Calculated properties

r2SCAN+rVV10 predicts that monolayer HfS2 on ZrN(100) has a unrelaxed work of separation of 1.774 J/m², a spacing of 2.683 Å, a work function of the contact of 2.151 eV and a change of vacuum level on adding the sheet of 2.831 eV.

r2SCAN with HSE06 band edges gives the InAs(001)–TiPt$_3$ interface (remark: this method failed its lab check) an electron barrier of -0.26 eV and a hole barrier of 0.51 eV.

r2SCAN with HSE06 band edges predicts that a Cu$_3$Mn gate electrode on a-HfO$_2$ (remark: a learned potential made the glass; doubtful) has a hole barrier of 3.972 eV.

r2SCAN with HSE06 band edges gives a Bi$_3$Zr gate electrode on a-ZrO$_2$ (remark: a learned potential made the glass; doubtful) a hole barrier of 4.008 eV.

r2SCAN+rVV10 with HSE06 band edges predicts that Cu(001) on CaO(110) (rock salt structure) has an electron barrier of 2.15 eV.

r2SCAN+rVV10 with HSE06 band edges gives β-SiB$_3$(110) covered by trigonal CaCd$_2$Sb$_2$(0001) a valence offset (film less substrate) of 0.90 eV and a conduction offset (film less substrate) of -0.71 eV.

r2SCAN+rVV10 gives rhombohedral Ag$_3$AsSe$_3$(11$\bar{2}$0) covered by hexagonal MnTe(0001) a work of separation of 0.82 J/m², a shortest distance across of 2.58 Å and an interface dipole of 0.64 eV.

r2SCAN+rVV10 predicts that tetragonal NbO$_2$(100) covered by hexagonal MoTe$_2$(0001) has a work of separation of 0.35 J/m², a shortest distance across of 3.26 Å and an interface dipole of 0.34 eV.

r2SCAN+rVV10 with HSE06 band edges predicts that cubic ZnGa$_2$O$_4$(100) covered by hexagonal InN(11$\bar{2}$0) has a valence offset (film less substrate) of 1.57 eV and a conduction offset (film less substrate) of -2.16 eV.

r2SCAN+rVV10 gives Sn(100) on ZnTiO3(10−14) (ilmenite structure) a spacing of 2.13 Å.

r2SCAN+rVV10 with HSE06 band edges gives orthorhombic CuTe(001) on Ruddlesden-Popper Ba$_2$ZrS$_4$(001) (remark: this method failed a lab check: a barrier's change between two metals on one substrate) an electron barrier of 0.82 eV and a hole barrier of 0.54 eV.

r2SCAN+rVV10 gives wurtz-stannite Cu$_2$ZnSiS$_4$(110) covered by fcc Au(111) a shortest distance across of 2.52 Å and an interface dipole of 0.46 eV.

r²SCAN gives NiSi(001) contact to Si(001) with antimony substituted for silicon at the interface (1.12×10¹⁴/cm²) (remark: the contact is strongly strained; a lone dopant may differ; an idealized interface; this method failed its lab check) an energy relative to the main interface site (in place of Si, in the interior of NiSi) of 1.65 eV.

r2SCAN with HSE06 band edges predicts that the GaAs(001)–PtGe interface (remark: this method failed a lab check: a barrier's change between two contacts on one III–V crystal; this method failed a lab check: a barrier's change between two nitrides or other such compounds on Si or Ge) has an electron barrier of 0.69 eV and a hole barrier of 0.53 eV.

r2SCAN+rVV10 predicts that rhombohedral BaTiO$_3$(11$\bar{2}$0) covered by rhombohedral MoB$_2$(10$\bar{1}$4) (remark: this method failed a lab check: work of separation) has a work of separation of 1.30 J/m².

r2SCAN+rVV10 gives chalcopyrite AgAlTe$_2$(103) covered by tetragonal AgInSe$_2$(103), coincidence cell 3 (remark: not checked against measurements) a valence offset (film less substrate) of -0.25 eV and a conduction offset (film less substrate) of -1.49 eV.